Simulation summary

| Crystal | Space group | Case | Method | Remark | Result |
|---|---|---|---|---|---|
| two-atom system of uncharged Cu and Br in free space | - | lowest electronic state obtained, classical binary collision, repulsive part of the potential only, energy in the centre-of-mass frame | scalar-relativistic CCSD(T) | not checked against measurements | momentum-transfer cross section (at 100 eV) 3.63 Å² |
| native oxide of Co metal (wurtzite CoO(0001) model, 5.7 bridging OH groups per nm²) | - | reaction O-H* + HfCl4 → O-HfCl3* + HCl at a full inhibitor layer of aniline (bound by aniline + OH* → C6H6N* + H2O; 3.6 per nm²), less one molecule per cell,, surface cell area 1.40 nm² | optB88-vdW//r2SCAN+rVV10 | not checked against measurements; from a constrained structure, not a true saddle; the true top may be higher; this method nearly closes the oxide's gap | transition-state energy (relative to the separated reactants) -1.79 eV; activation barrier (from the adsorbed state) 0.85 eV; shift of the transition-state energy by the inhibitor (inhibited less uninhibited surface, each at its best site) 0.48 eV |
| amorphous oxide of In and Zn in the atomic ratio 1:1 | - | O atom (bonded to 3 In and 1 Zn at 1.96 to 2.54 Å), undefected host, quenched structure no. 1 | LAK on r2SCAN geometries | such values missed their lab check; a learned potential made the glass | quadrupole coupling C_Q of ¹⁷O 2.67 MHz |
| titanium disilicide | No. 70 | sulfur trapped by the titanium vacancy, S coordinated by 4 Ti and 6 Si, one Si displaced from its lattice site onto the Ti sublattice | PBEsol on rescaled r2SCAN geometries | not checked against measurements | binding energy of interstitial S to the vacancy (positive if they attract, without zero-point energy) 2.66 eV; binding energy of interstitial S to the vacancy (positive if they attract, with zero-point energy from r2SCAN) 2.66 eV |
| amorphous Ta2O5 with 4.7×10¹⁴ OH/cm² | - | reaction MoCl5 → MoCl4* + Cl* at a full inhibitor layer of ethanol (bound by EtOH + OH* → C2H5O* + H2O; 4.7 per nm²), at a gas pressure of 10 Pa, in a 1.27 nm² simulation cell | transition-state theory on optB88-vdW//r2SCAN+rVV10 | not checked against measurements; an unconfirmed saddle; one patch of a glass that a learned potential made; the slab has a lower form; with estimated vibrations | log10 of the rate constant of the reaction from the adsorbed state in s⁻¹ (400 °C) 9.4 |
| the first transition state in the aqueous cleavage of the Y-O bond of Y(OH)F(H2O)-OY(OH)2(H2O) (a cluster model of Y2O3) by H3PO4 | - | 3 further explicit waters, etchant at 1 mol/L, a path on which the metal first binds the new group; at this point: Y-O forms | B3LYP-D4/C-PCM | - | Y-O distance (bond to the leaving group) 2.253 Å; magnitude of the imaginary frequency 73 cm-1; Y-O distance (forming bond) 3.235 Å; angle between the forming bond and the bond to the leaving group 79 degrees |
| amorphous In-Zn oxide (In:Zn = 2:1) | - | Zn atom (bonded to 4 O; 3.70 Å from the defect) at interstitial H (charge -1; as a hydroxyl; nearest metals Zn at 2.2 Å, In at 2.6 Å, Zn at 2.9 Å, In at 3.1 Å and In at 3.1 Å) | HSE06 on r2SCAN geometries | such values missed their lab check; a learned potential made the glass; the structure isn't a minimum in HSE06; it may ionize in a larger cell; metals trap two of the electrons, and in HSE06 such forms are almost never as stable as charge +1; includes a lasting rearrangement of the glass | quadrupole coupling C_Q of ⁶⁷Zn 18.5 MHz |
| platinum silicide | No. 62 | Cu_Pt center | LAK + defect scattering theory | not checked against measurements; the crystal distorts easily, so it may depend on the cell | residual resistivity in the dilute limit (averaged over directions) 16.2 μΩ cm per at.% |